[HSE06 hybrid DFT] GaB2NSb2 (#156), same cell size and shape as GaB2NAs2: calculated VBM–CBM gap = 0.00 eV
[r2SCANh] CrTiSi3C5 (P3m1): calculated VBM–CBM gap = 0.75 eV
[revM06] ordered Cd0.25Hg0.75Te (#160): calculated VBM–CBM gap = 1.36 eV
[M05-2X] ordered Ba0.5Sr0.5AgP (#164), -3.6% equibiaxial strain in (0001): calculated VBM–CBM gap = 2.20 eV
[GW (G₀W₀@r2SCAN)] Na2La2SSe3 (P3m1): calculated VBM–CBM gap = 3.19 eV
[HSE06 hybrid DFT] SnPb3STe3 (#25): calculated VBM–CBM gap = 0.46 eV
[HSE06 hybrid DFT] Cu3RhAl4 (#229): calculated VBM–CBM gap = 0.00 eV
[DFT (PBEsol)] CuGaC4N4 (#215): calculated VBM–CBM gap = 3.23 eV
[vdW-DF-cx] Bi4Se3 (#166), same cell size and shape as Sb4Se3: calculated VBM–CBM gap = 0.00 eV
[HSE06 hybrid DFT] CaLa2ZrO6 (#146): calculated VBM–CBM gap = 5.97 eV
[DFT (PBEsol)] ordered SrSe0.75S0.25 (#221): calculated VBM–CBM gap = 2.08 eV
[HSE06 hybrid DFT] Mg2ZnO3 (#187), +2% biaxial strain in (0001), no Poisson relaxation: calculated VBM–CBM gap = 3.42 eV
[HSE06 hybrid DFT] LaYO2F2 (#99): calculated VBM–CBM gap = 5.92 eV
[HSE06 hybrid DFT] trirutile-type MgBi2O6, uniaxially strained by +2% along [001]: calculated VBM–CBM gap = 0.90 eV; vs experiment: unstrained MgBi2O6 (P42/mnm): optical gap 1.61 eV (diffuse reflectance)
[HSE06 hybrid DFT] HgSc4As4Se (#160), uniaxially strained by -3% along [11-20]: calculated VBM–CBM gap = 1.95 eV
[HSE06 hybrid DFT] Mg6IrPd2 (#164): calculated VBM–CBM gap = 0.00 eV